{"formula": "Pb2IrO6", "sg": "Pbcn", "xc": "r²SCAN", "ΔH_f [eV/atom]": -0.90}
{"formula": "Fe2Cs3Cl9", "sg": "P-3m1", "xc": "r2SCAN+U+rVV10", "K_0 [GPa]": 21}
{"formula": "Zn2SnGeN4", "sg": "I-4", "xc": "HSE", "calculated smallest direct band-gap energy E_g,dir [eV]": 2.08, "calculated E_gap with SO coupling [eV]": 2.07, "ρ_calc [g/cc]": 6.35, "energy relative to competing phases [meV per atom]": 31}
{"formula": "Zn16TaSi15O48", "sg": "P1", "xc": "r²SCAN", "K_0 [GPa]": 83}
{"formula": "niobium arsenide", "sg": "I4_1md", "xc": "r²SCAN", "H adsorption energy (r2SCAN) [eV]": -1.08, "N adsorption energy (r2SCAN) [eV]": -1.51, "r2SCAN-calculated ΔΔE_ads(H − N) [eV]": 0.431}
{"formula": "In16Nb15MoO48", "sg": "P1", "xc": "r2SCAN+rVV10", "calculated band gap E_g [eV]": 0.14}
{"formula": "L12 Cu3Ag", "sg": "Pm-3m", "case": "interstitial B", "xc": "r²SCAN", "single-atom boron binding energy in the host [eV]": -0.78, "volume occupied by a single inserted B atom [Å³]": 8.5, "change in the cell's net magnetic moment due to a single boron interstitial [Bohr magnetons]": 0.00}
{"formula": "Al2CS", "sg": "Pna21", "xc": "r²SCAN", "ΔH_f [eV/atom]": -0.73}
{"formula": "Mn6TiGe6", "sg": "P6/mmm", "xc": "r²SCAN", "maximum atomic magnetic moment μ_max [Bohr magnetons]": 2.43, "μ_0M [T]": 0.84, "absolute value of the spin polarization at E_F [%]": 14, "energetic preference for ferromagnetism over the lowest-lying alternative ordering [meV per magnetic atom]": 5}
{"formula": "Mn4YLaSi4", "sg": "P4/mmm", "xc": "r²SCAN", "net magnetization [μ_B/atom]": 0.00}
{"formula": "La4Au4O12H", "sg": "P1", "xc": "r²SCAN", "maximum atomic magnetic moment μ_max [Bohr magnetons]": 0.39, "μ_0M [T]": 0.00, "energetic preference for ferromagnetism over the lowest-lying alternative ordering [meV per magnetic atom]": -1.5}
{"formula": "Cs3Te22", "sg": "I4/m", "xc": "r2SCAN+rVV10", "shear modulus of elasticity [GPa]": 10, "tensile modulus [GPa]": 27}
{"formula": "Cr2V2C3", "sg": "C2/m", "xc": "GGA-PBEsol", "ΔH_f [eV/atom]": -0.39}
{"formula": "SnGaBa2N", "sg": "P2_1/m", "xc": "HSE", "calculated band gap E_g [eV]": 0.11}
{"formula": "NpLiO4", "sg": "P2_1/c", "xc": "r²SCAN", "net magnetization [μ_B/atom]": 0.00}
{"formula": "GaCr2", "sg": "I4/mmm", "xc": "r²SCAN", "net magnetization [μ_B/atom]": 0.00}
{"formula": "CaGe", "sg": "Cmcm", "xc": "r²SCAN", "shear modulus of elasticity [GPa]": 38, "tensile modulus [GPa]": 92}
{"formula": "Pd3Fe", "sg": "I4/mmm", "xc": "r²SCAN", "maximum atomic magnetic moment μ_max [Bohr magnetons]": 3.52, "μ_0M [T]": 0.85, "absolute value of the spin polarization at E_F [%]": 33, "energetic preference for ferromagnetism over the lowest-lying alternative ordering [meV per magnetic atom]": 124, "experiment": "Pd3Fe (AuCu3 type, Pm-3m): ordered moment = 2.73 μB (for Fe, literature value, atomic order possibly incomplete); Pd3Fe (Cu3Au type (L1_2), Pm-3m): saturation moment per atom = 0.975 μB"}
{"formula": "Sc3SbTe2 (01-12) surface", "sg": "R-3m", "xc": "RPBE", "H adsorption energy (RPBE) [eV]": -0.55}
{"formula": "MnPd3Cu4", "sg": "P4/mmm", "xc": "r²SCAN", "V/N [Å^3/atom]": 13.2}
{"formula": "TiCaAsTe", "sg": "R3m", "xc": "r²SCAN", "remark": "the magnetic order is undecided", "maximum atomic magnetic moment μ_max [Bohr magnetons]": 0.80, "μ_0M [T]": 0.00, "absolute value of the spin polarization at E_F [%]": 0.00, "energetic preference for ferromagnetism over the lowest-lying alternative ordering [meV per magnetic atom]": -3}
{"formula": "Ti2HfN4 (0 0 1) surface", "sg": "Cmcm", "xc": "GGA-PBEsol", "work function φ [eV]": 5.34}
{"formula": "AlInAuCuSe4", "sg": "I-4", "xc": "HSE06+D3", "ΔH_f [eV/atom]": -0.54}
{"formula": "ZnSiN2", "sg": "Pmc21", "case": "(010) surface", "xc": "r²SCAN", "surface energy per unit area [J m⁻²]": 1.40}
{"formula": "In4Sc2O9", "sg": "P-3c1", "xc": "HSE", "ΔH_f [eV/atom]": -2.29}
{"formula": "InSiS3", "sg": "P-31m", "xc": "r2SCAN+rVV10, quasi-harmonic to first order", "r²SCAN orientation-averaged coefficient of linear thermal expansion at 300 K [10⁻⁶/K]": 11.2, "r2SCAN average linear TEC in the range 300–1000 K [10⁻⁶/K]": 11.9, "thermodynamic Gruneisen parameter γ_th at T = 300 K from the r2SCAN meta-GGA": 0.53, "isochoric temperature derivative of pressure at 300 K from r2SCAN [MPa/K]": 0.86, "linear thermal expansion coefficient along the a axis at 300 K (r2SCAN) [10⁻⁶/K]": 8.3, "linear thermal expansion coefficient along the b axis at 300 K (r2SCAN) [10⁻⁶/K]": 8.3}
{"formula": "pyrite-type iridium oxide", "case": "neutral O vacancy defect, O-rich", "xc": "r²SCAN", "formation energy E_f [eV]": 4.06}
{"formula": "Cu3PdZr4", "sg": "Cm", "xc": "r²SCAN", "V/N [Å^3/atom]": 17.8}
{"formula": "ScB3O6", "sg": "C2", "xc": "r²SCAN", "K_0 [GPa]": 80}
{"formula": "Sc2Co12P7", "sg": "P-6", "xc": "r²SCAN", "maximum atomic magnetic moment μ_max [Bohr magnetons]": 1.19, "μ_0M [T]": 0.30, "absolute value of the spin polarization at E_F [%]": 23, "energetic preference for ferromagnetism over the lowest-lying alternative ordering [meV per magnetic atom]": 18}
{"formula": "cinnabar-type mercury selenide", "case": "Se-site As", "xc": "the study of a defect (r2SCAN+rVV10, against HSE06's band edges)", "defect formation enthalpy at mid-gap E_F under the growth conditions most favourable to the defect [eV]": 0.58}
{"formula": "GaFeU (20-21) surface", "sg": "P-62m", "xc": "r²SCAN", "surface energy per unit area [J m⁻²]": 1.40}